Calculated properties

## oxygen vacancy in amorphous In–Ga–O (In:Ga = 1:1), O-In1Ga2 sites, averaged
r2SCAN meta-GGA results
remark: a learned potential made the glass; not checked against measurements
energy relative to the average O site (charge +2): 0.08 eV